TiV2O4 (space group Fd-3m, no. 227), gap: HSE06, wavelength: 589, thickness: 30
functional: r²SCAN+U with independent particles and HSE06's gap
α at λ = 589 nm: 0.00 per μm
photovoltaic efficiency limit for an absorber thickness of 30 nm: 11.1 %
high-frequency dielectric constant ε_∞ in the independent-particle approximation: 6.14

Zn9Ga4Te11 (space group Cm, no. 8), gap: HSE06, wavelength: 589, thickness: 500
functional: r²SCAN with independent particles and HSE06's gap
α at λ = 589 nm: 4.17 per μm
photovoltaic efficiency limit for an absorber thickness of 500 nm: 17.8 %
high-frequency dielectric constant ε_∞ in the independent-particle approximation: 8.69

TiNbO4 (space group I4_1md, no. 109), gap: HSE06, wavelength: 589, thickness: 500
functional: r²SCAN+U with independent particles and HSE06's gap
α at λ = 589 nm: 3.01 per μm
photovoltaic efficiency limit for an absorber thickness of 500 nm: 23.2 %
high-frequency dielectric constant ε_∞ in the independent-particle approximation: 6.05